Simulation summary

Task: estimate the DFT (r2SCAN) result for an O atom (bonded to 3 In and 1 Ga; to 2 In and 1 Ga without the defect; 2.78 Å from the defect) at interstitial H (charge -1; as H on metal; nearest metals Zn at 1.8 Å, In at 2.0 Å, Ga at 2.8 Å, Ga at 3.1 Å and In at 3.2 Å) in glassy InGaZnO4 (remark: not checked against measurements; a learned potential made the glass; usually not the lowest form at this charge; without the cell's charged background, about 0.2 eV higher per unit of positive charge; with the core hole its sign may differ).
Answer: O 1s BE shift (initial state only) vs. mean O BE of the defect-free film 0.16 eV and initial-state O 1s core-level binding energy shift relative to the same atom in the defect-free structure 0.32 eV

Q: What does DFT (r2SCAN) give for an O atom (bonded to 1 Ga and 2 Zn; 3.33 Å from the defect) at an O vacancy holding two H (charge 0; as two H on metals; the missing O was bonded to 3 In; nearest metals In at 1.9 Å, In at 2.2 Å, In at 2.3 Å, Zn at 2.9 Å and Zn at 3.2 Å) in In-Ga-Zn oxide (amorphous, 4:2:3 metal atomic ratio) (remark: not checked against measurements; a learned potential made the glass; with the core hole its sign may differ)?
A: The O 1s BE shift (initial state only) vs. mean O BE of the defect-free film is -0.11 eV and the initial-state O 1s core-level binding energy shift relative to the same atom in the defect-free structure is -0.02 eV.

Q: What does DFT (r2SCAN) give for an O atom (bonded to 2 In and 1 Ga; 2.27 Å from the defect) at an O vacancy (charge 0; the missing O was bonded to 3 In and 1 Ga; nearest metals Ga at 1.5 Å, In at 1.8 Å, In at 2.4 Å, In at 3.3 Å and Ga at 3.3 Å) in amorphous In-Ga oxide (In:Ga = 3:1) (remark: not checked against measurements; a learned potential made the glass; with the core hole its sign may differ)?
A: The O 1s BE shift (initial state only) vs. mean O BE of the defect-free film is -0.05 eV and the initial-state O 1s core-level binding energy shift relative to the same atom in the defect-free structure is -0.05 eV.

Task: estimate the DFT (r2SCAN) result for an O atom (bonded to 2 In and 2 Ga; 3.89 Å from the defect) at an O vacancy (charge 0; the missing O was bonded to 2 In, 1 Ga and 1 Zn; nearest metals In at 1.8 Å, In at 1.9 Å, Ga at 2.2 Å, Zn at 2.5 Å and Ga at 3.6 Å) in In-Ga-Zn oxide (amorphous, 1:3:2 metal atomic ratio) (remark: not checked against measurements; a learned potential made the glass; with the core hole its sign may differ).
Answer: O 1s BE shift (initial state only) vs. mean O BE of the defect-free film 0.11 eV and initial-state O 1s core-level binding energy shift relative to the same atom in the defect-free structure -0.30 eV

Task: estimate the DFT (r2SCAN) result for an O atom (bonded to 2 In and 2 Zn; 3.54 Å from the defect) at an O vacancy (charge 0; the missing O was bonded to 2 In and 1 Zn; nearest metals Zn at 1.6 Å, In at 1.9 Å, In at 2.3 Å, Zn at 2.7 Å and Zn at 3.1 Å) in amorphous In-Zn-O with In:Zn = 1:3 (remark: not checked against measurements; a learned potential made the glass; it may ionize in a larger cell; with the core hole its sign may differ).
Answer: O 1s BE shift (initial state only) vs. mean O BE of the defect-free film 0.14 eV and initial-state O 1s core-level binding energy shift relative to the same atom in the defect-free structure -0.07 eV

Task: estimate the DFT (r2SCAN) result for an O atom (bonded to 4 Zn; 3.12 Å from the defect) at interstitial H (charge +1; as a hydroxyl; nearest metals Zn at 2.6 Å, Zn at 2.6 Å, In at 2.6 Å, Zn at 2.8 Å and Zn at 2.8 Å) in In-Ga-Zn oxide (amorphous, 5:1:6 metal atomic ratio) (remark: not checked against measurements; a learned potential made the glass; includes a lasting rearrangement of the glass; without the cell's charged background, about 0.2 eV higher per unit of positive charge; with the core hole its sign may differ).
Answer: O 1s BE shift (initial state only) vs. mean O BE of the defect-free film -0.08 eV and initial-state O 1s core-level binding energy shift relative to the same atom in the defect-free structure 0.02 eV

Task: estimate the DFT (r2SCAN) result for an O atom (bonded to 1 Ga and 3 Zn; 2.75 Å from the defect) at interstitial H (charge -1; as H on metal; nearest metals Zn at 1.6 Å, Zn at 2.7 Å, Zn at 2.8 Å, Zn at 3.0 Å and Zn at 3.2 Å) in amorphous Ga-Zn-O with Ga:Zn = 1:5 (remark: not checked against measurements; a learned potential made the glass; usually not the lowest form at this charge; includes a lasting rearrangement of the glass; without the cell's charged background, about 0.2 eV higher per unit of positive charge; with the core hole its sign may differ).
Answer: O 1s BE shift (initial state only) vs. mean O BE of the defect-free film -0.14 eV and initial-state O 1s core-level binding energy shift relative to the same atom in the defect-free structure -0.06 eV

Task: estimate the DFT (r2SCAN) result for an O atom (bonded to 4 In; 2.40 Å from the defect) at an O vacancy holding two H (charge 0; as two H on metals; the missing O was bonded to 4 In; nearest metals In at 2.1 Å, In at 2.2 Å, In at 2.7 Å, In at 3.0 Å and In at 3.5 Å) in amorphous In-Zn-O with In:Zn = 2:1 (remark: not checked against measurements; a learned potential made the glass; the structure isn't a minimum in HSE06; with the core hole its sign may differ).
Answer: O 1s BE shift (initial state only) vs. mean O BE of the defect-free film 0.27 eV and initial-state O 1s core-level binding energy shift relative to the same atom in the defect-free structure -0.39 eV

Task: estimate the DFT (r2SCAN) result for an O atom (bonded to 2 In and 1 Zn; 3.18 Å from the defect) at interstitial H (charge -1; as a hydroxyl; nearest metals Zn at 2.6 Å, In at 2.8 Å, In at 2.9 Å, In at 3.1 Å and In at 3.1 Å) in In-Ga-Zn oxide (amorphous, 5:1:3 metal atomic ratio) (remark: not checked against measurements; a learned potential made the glass; metals trap two of the electrons, and in HSE06 such forms are almost never as stable as charge +1; includes a lasting rearrangement of the glass; without the cell's charged background, about 0.2 eV higher per unit of positive charge; with the core hole its sign may differ).
Answer: O 1s BE shift (initial state only) vs. mean O BE of the defect-free film -0.59 eV and initial-state O 1s core-level binding energy shift relative to the same atom in the defect-free structure -0.03 eV

Task: estimate the DFT (r2SCAN) result for an O atom (bonded to 3 In; 2.04 Å from the defect) at interstitial H (charge +1; as a hydroxyl; nearest metals In at 2.6 Å, In at 2.6 Å, In at 2.6 Å, In at 3.1 Å and In at 3.5 Å) in glassy In2O3 (remark: not checked against measurements; a learned potential made the glass; without the cell's charged background, about 0.2 eV higher per unit of positive charge; with the core hole its sign may differ).
Answer: O 1s BE shift (initial state only) vs. mean O BE of the defect-free film -0.03 eV and initial-state O 1s core-level binding energy shift relative to the same atom in the defect-free structure 0.26 eV

Task: estimate the DFT (r2SCAN) result for an O atom (bonded to 2 Ga and 2 Zn; 3.64 Å from the defect) at an O vacancy holding one H (charge -1; as H on metal; the missing O was bonded to 1 In and 2 Zn; nearest metals Zn at 1.6 Å, Zn at 1.9 Å, In at 2.0 Å, Zn at 3.0 Å and Zn at 3.1 Å) in In-Ga-Zn oxide (amorphous, 1:1:2 metal atomic ratio) (remark: not checked against measurements; a learned potential made the glass; it may ionize in a larger cell; metals trap two of the electrons, and in HSE06 such forms are almost never as stable as charge +1; without the cell's charged background, about 0.2 eV higher per unit of positive charge; with the core hole its sign may differ).
Answer: O 1s BE shift (initial state only) vs. mean O BE of the defect-free film 0.21 eV and initial-state O 1s core-level binding energy shift relative to the same atom in the defect-free structure -0.12 eV

Q: What does DFT (r2SCAN) give for an O atom (neighbours Ga at 1.81 Å (which has 3 O), Ga at 1.88 Å (5 O), In at 2.12 Å (5 O); 2.1 Å from the defect) at an O vacancy holding one H (charge -1; as H on metal; the missing O was bonded to 1 In, 2 Ga and 1 Zn; nearest metals Ga at 1.3 Å, In at 1.7 Å, Zn at 2.7 Å, Ga at 3.1 Å and Zn at 3.3 Å) in amorphous In-Ga-Zn oxide (In:Ga:Zn = 2:1:3) (remark: not checked against measurements; a learned potential made the glass; metals trap two of the electrons, and in HSE06 such forms are almost never as stable as charge +1; without the cell's charged background, about 0.2 eV higher per unit of positive charge; with the core hole its sign may differ)?
A: The O 1s BE shift (initial state only) vs. mean O BE of the defect-free film is -0.31 eV and the initial-state O 1s core-level binding energy shift relative to the same atom in the defect-free structure is -0.59 eV.